Computed values

zincblende InP (F-43m)
functional: PBEsol
density: 4.778 g/cm³
mean distance to the nearest neighbour: 2.544 Å
lattice constant a: 5.874 Å
mean distance from the In site to its 4 nearest neighbours: 2.544 Å
measured: density 4.81 g/cm³ (cubic, 300 K), a = 5.87 Å (cubic, single crystal)

CSiTaZr (R3m)
functional: PBE
formation energy: -0.58 eV per atom

GaInSTe (Fmmm)
functional: SevenNet-0 (machine-learned potential)
remark: without LO-TO splitting
highest zone-center phonon: 297 cm⁻¹

In2SSe (R3m)
functional: SevenNet-0+D3(BJ) (machine-learned potential)
formation energy: -0.55 eV per atom

AlGaInN3 (Cc)
functional: PBEsol
volume: 12.2 Å³ per atom

InGaPAs (R3m), +1.5% uniaxial strain along [11-20]
functional: HSE06@PBE
calculated band gap: 0.59 eV

MoS6W (Amm2)
functional: GFN1-xTB (tight binding)
remark: doubtful: it relaxed to a cell whose proportions differ from the given one's by over 8%
density of states within about 0.2 eV of the Fermi level: 0.168 states/eV per atom

Sb2CoAlO6 (Pmm2)
functional: rev-vdW-DF2
remark: doubtful: the gap is so narrow that the bands may be inverted
electron effective mass: 3.86 electron masses

HfN4NbZr2 (Cmmm), +2.25% biaxial strain in the (001) plane
functional: PBE
density of states within about 0.2 eV of the Fermi level: 0.363 states/eV per atom

Au5Cl4H (I4/mmm), at 4.5 GPa
functional: B3LYP
calculated band gap: 1.41 eV

CoO3Tl4 (C2/c)
functional: PBE+U
largest spin moment on one atom: 2.560 μB

Ge3N8Sn3 (P-6)
functional: PBE0
calculated band gap: 2.55 eV

N6NiSc5 (P-3m1)
functional: AM05
remark: doubtful
density of states within about 0.4 eV of the Fermi level: 0.272 states/eV per atom
spin polarisation near the Fermi level: 64.07 %

α-Cl3Mo (C2/m), -1.2% biaxial strain in the (001) plane
functional: HSE06@PBE
largest spin moment on one atom: 1.487 μB

CaO6SrTi2 (P4/mmm)
functional: PBE
formation energy: -3.09 eV per atom

AlHf2O8Ta (I-4)
functional: PBE
calculated band gap: 3.53 eV